Calculated properties

SnGeSeTe (Pmn21), +3% biaxial strain in the (010) plane; rev-vdW-DF2; conduction-band effective mass: 0.29 m₀
SnPtS<sub>4</sub> (P2/m); PBE; conduction-band effective mass: 0.58 m₀
NaMnBi (P4/nmm), +0.75% biaxial strain in the (110) plane; TASK; conduction-band effective mass: 1.32 m₀
SnZnO<sub>2</sub> (P4mm); PBE+D3(BJ); conduction-band effective mass: 0.44 m₀